Computed values

EuPd2As2 [P4/mmm] | PBE+U (remark: doubtful) | density of states within about 0.2 eV of the Fermi energy 0.412 states/eV per atom | spin polarization around the Fermi energy 4.53 %
W2CoAl5 [P4/mmm], under uniaxial strain of +1% in the [100] direction | LAK | density of states within about 0.2 eV of the Fermi energy 0.262 states/eV per atom | spin polarization around the Fermi energy -62.62 % | maximum local spin moment 1.843 Bohr magnetons
Ti2NbN3 [P-3m1], +2.4% equibiaxial strain in (0001), other strain components zero | GGA-PBEsol | density of states within about 0.2 eV of the Fermi energy 0.461 states/eV per atom | elastic strain energy 22.91 meV/atom | average in-plane stress (tensile positive) 15.22 GPa
WTaSe2Te2 [P-6m2] | r2SCAN+D3(BJ) | density of states within about 0.2 eV of the Fermi energy 0.636 states/eV per atom
TaS2, 2D sheet | GGA-PBE | density of states within about 0.2 eV of the Fermi energy 0.746 states/eV per atom
SrHfH6 [R-3m] | rSCAN | density of states within about 0.2 eV of the Fermi energy 0.061 states/eV per atom
MnFePt6 [P4/mmm] | GGA-PBEsol | density of states within about 0.2 eV of the Fermi energy 0.848 states/eV per atom | spin polarization around the Fermi energy 2.45 % | maximum local spin moment 3.768 Bohr magnetons
Fe4S3Te [P4mm], +1% biaxial strain in the (001) plane | vdW-DF | density of states within about 0.2 eV of the Fermi energy 0.617 states/eV per atom | maximum local spin moment 0.003 Bohr magnetons
FeSi [C2/m] | GGA-PBE | density of states within about 0.2 eV of the Fermi energy 0.636 states/eV per atom | spin polarization around the Fermi energy -22.23 % | maximum local spin moment 1.482 Bohr magnetons | relative energy E_rel (reference: P213 structure) 167.7 meV/atom
VGe2Sb [R3m], -1.6% biaxial strain parallel to (0001) | GGA-PBEsol | density of states within about 0.2 eV of the Fermi energy 0.766 states/eV per atom | average Fermi velocity 2.576 10⁵ m/s | elastic strain energy 4.010 meV/atom | average in-plane stress (tensile positive) -1.903 GPa
B2 ScAl [Pm-3m], -0.5% biaxial strain parallel to (001) | PW91 | density of states within about 0.2 eV of the Fermi energy 0.404 states/eV per atom | average Fermi velocity 4.461 10⁵ m/s
InBAs2 [R3m], at the lattice parameters of InBP2 | rSCAN | density of states within about 0.2 eV of the Fermi energy 0.089 states/eV per atom
InBSbAs [P3m1] | LDA | density of states within about 0.2 eV of the Fermi energy 0.415 states/eV per atom | average Fermi velocity 7.428 10⁵ m/s
LiRh3 [Imm2], -0.8% biaxial strain in the (100) plane | GGA-PBE | density of states within about 0.2 eV of the Fermi energy 0.905 states/eV per atom | average Fermi velocity 4.009 10⁵ m/s | elastic strain energy 2.018 meV/atom | average in-plane stress (tensile positive) -2.881 GPa
PtRhCo2 [R-3m] | GGA-PBEsol | density of states within about 0.2 eV of the Fermi energy 1.248 states/eV per atom | average Fermi velocity 3.278 10⁵ m/s | spin polarization around the Fermi energy -52.32 % | maximum local spin moment 1.965 Bohr magnetons
NiAs-type MoN [P63/mmc] | LDA | density of states within about 0.2 eV of the Fermi energy 0.454 states/eV per atom | average Fermi velocity 7.123 10⁵ m/s